DFT results

orthorhombic AlInB₄ (Pmmm), 1 + 1 superlattice by OFR2 => density of states within about 0.4 eV of the Fermi level 0.160 states/eV per atom
orthorhombic RhSnPb (Pba2), 2 + 2 superlattice by optPBE-vdW => density of states within about 0.4 eV of the Fermi level 0.452 states/eV per atom
Sr2La2CoRh (C2/m), 2 + 2 superlattice by PBEsol => density of states within about 0.4 eV of the Fermi level 0.932 states/eV per atom
Sr2Pd4ZnGe3 (P-4m2) by PBEsol => density of states within about 0.4 eV of the Fermi level 0.520 states/eV per atom
tetragonal TaCoMo (P-4m2), 2 + 2 superlattice by LDA => density of states within about 0.4 eV of the Fermi level 1.157 states/eV per atom
trigonal HfRh₂AsP (P3m1), 1 + 1 superlattice by r2SCAN => density of states within about 0.4 eV of the Fermi level 0.485 states/eV per atom
tetragonal YLuLa₆O₂ (P4/mmm), 1 + 1 superlattice by TASK => density of states within about 0.4 eV of the Fermi level 0.780 states/eV per atom
PtCoO₂ delafossite by HSE06 => density of states within about 0.4 eV of the Fermi level 0.062 states/eV per atom
trigonal Au₂In₃ (P-3m1) by PBEsol => density of states within about 0.4 eV of the Fermi level 0.358 states/eV per atom
orthorhombic CoAgCu₄ (Amm2), 1 + 1 superlattice by HISS => density of states within about 0.4 eV of the Fermi level 0.222 states/eV per atom, spin polarisation near the Fermi level -1.71 %, largest spin moment on one atom 1.927 μB
orthorhombic Pd₄Ag₂AlGa (Pmmm), 1 + 1 superlattice by WC => density of states within about 0.4 eV of the Fermi level 0.295 states/eV per atom
monoclinic HfZrTi₂Ge₂ (P2₁/m), 2 + 2 superlattice by PBEsol => density of states within about 0.4 eV of the Fermi level 0.795 states/eV per atom
orthorhombic Sc₃GeS₂ (Immm) by PBEsol => density of states within about 0.4 eV of the Fermi level 0.328 states/eV per atom
orthorhombic CoAgPtNiAl₄ (Pmm2), 2 + 2 superlattice by r2SCAN => density of states within about 0.4 eV of the Fermi level 0.381 states/eV per atom
Co2Al2SiGe (P4/nmm), 2 + 2 superlattice by r2SCAN (remark: doubtful: a missing or small moment may come from starting with too little spin, or none) => density of states within about 0.4 eV of the Fermi level 0.491 states/eV per atom
tetragonal TaNbWAl (P4/mmm), 2 + 2 superlattice by PBEsol => density of states within about 0.4 eV of the Fermi level 0.660 states/eV per atom
tetragonal MgAgAs (P4/nmm) by AM05 => density of states within about 0.4 eV of the Fermi level 0.118 states/eV per atom
tetragonal Fe₄RbKSe₄ (P4/mmm), 1 + 1 superlattice by PBEsol => density of states within about 0.4 eV of the Fermi level 0.651 states/eV per atom, spin polarisation near the Fermi level 16.91 %, largest spin moment on one atom 2.711 μB
rhombohedral Ga₂Al₂N₃P (R3m) by r2SCAN => density of states within about 0.4 eV of the Fermi level 0.078 states/eV per atom
tetragonal YSc₂Pd₃ (P4/mmm) by LDA => density of states within about 0.4 eV of the Fermi level 0.703 states/eV per atom
tetragonal Ti₄CrWAl₄ (P4/m) by LDA => density of states within about 0.4 eV of the Fermi level 0.758 states/eV per atom, spin polarisation near the Fermi level -15.43 %, largest spin moment on one atom 2.804 μB
rhombohedral NbS₂ (niobium disulfide) (R-3m) by r2SCAN-L => density of states within about 0.4 eV of the Fermi level 0.544 states/eV per atom
tetragonal Ti₆ZnSn (P4/mmm), 2 + 2 superlattice by r2SCAN => density of states within about 0.4 eV of the Fermi level 1.222 states/eV per atom
orthorhombic ScCoBC (Pmm2), 3 + 3 superlattice by PBEsol => density of states within about 0.4 eV of the Fermi level 0.585 states/eV per atom